First-principles data

Pb₄SSeTe₂ [#12] | DFT-PBE (remark: doubtful) | average electron effective mass 0.13 m₀